DFT results

compound	symmetry	system	functional	result
CaMnFeGe2	I-4m2	(100) surface, 7.7 Å film	PET-OMat-S (machine-learned potential)	surface energy 1.27 J/m²
AgPd12Mg3	P4/mmm, no. 123	neutral H_i, cell size N_atoms = 32	r2SCAN meta-GGA	largest shift of a host atom 0.034 Å